First-principles data

## calcium copper phosphide (CaCuP) (space group P63/mmc), (11-20) surface plane, 8.0 Å thick
DFT-PBEsol results
surface energy: 1.23 J/m²

## indium manganese iron oxide (In2MnFeO6) (space group P-6m2), Cl_O (next to 1 Fe and 3 In), 16.7% Cl doping
SCAN results
remark: not the ground state
net spin moment of the cell: 9.237 μB
largest spin moment on one atom: 4.196 μB

## TiSiC2 (space group R3m), (11-20) surface, 6.3 Å film
hybrid DFT (HSE06) results
electron affinity: 3.08 eV

## titanium niobium carbide (TiNbC2) (space group R-3m), (11-20) surface plane, 4.6 Å thick
DFT-PBE results
remark: doubtful: it includes the strain energy of another functional's geometry
surface energy: 3.52 J/m²

## gallium monoselenide (space group P-6m2), two-dimensional structure, 1-layer slab
r2SCAN+D3(BJ) results
electron affinity: 3.61 eV
measured: GaSe (phase not stated): electron affinity = 3.35 eV

## Ga2PSb (space group P3m1), neutral Ga_P, 36-atom cell, μ_i = μ_i(pure element)
DFT-PBE results
formation energy: 1.17 eV

## Cu4Al3 intermetallic (space group R-3m)
MACE-MPA-0 (machine-learned potential) results
bulk modulus: 104 GPa

## NbSSe (space group R3m), two-dimensional structure, 2-layer
DFT (LDA) results
remark: doubtful
work function: 5.98 eV

## Ru2Al3 intermetallic (space group I4/mmm), (001) surface plane, 7.1 Å thick
optB86b-vdW results
remark: doubtful
density of states within about 0.2 eV of the Fermi level: 0.222 states/eV per atom

## HfO2 (space group Pca21), (100) surface, 10.4 Å film
DFT (LDA) results
electron affinity: 3.29 eV
measured: HfO2 (phase not stated): electron affinity = 2.5 eV

## gallium aluminum nitride (GaAl5N6) (space group P31m), (10-10) surface plane, 9.4 Å thick
DFT-PBE results
mean distance to the nearest neighbour: 1.857 Å
distance between the film's outermost nuclei: 7.979 Å
shortest distance between two atoms: 1.792 Å

## Ge3Si3N8 (space group C2), Ga_Ge (site 1 of 2), sublattice concentration 1/6
DFT-PBEsol results
lattice constant a: 9.380 Å
lattice constant b: 6.642 Å
lattice constant c: 6.578 Å
mean distance from the doped site to its 4 nearest neighbours: 1.909 Å
change in volume per atom: 0.745 %

## Al6P2As3Sb (space group Cm), (010) surface plane, 12.1 Å thick
HSE06@PBE results
electron affinity: 3.54 eV

## Fe3Ni2 intermetallic (space group R-3m), (0001) surface plane, 4.1 Å thick
DFT-PBEsol results
net magnetic moment: 1.98 μB per atom

## platinum palladium sulfide (PtPdS4) (space group P2/m), two-dimensional structure, 1-layer slab
DFT-PBE results
ionization potential: 6.12 eV

## Cs2ClBr (space group R-3m), I_Br, sublattice concentration 1/7
DFT-PBE results
substitution energy: 0.49 eV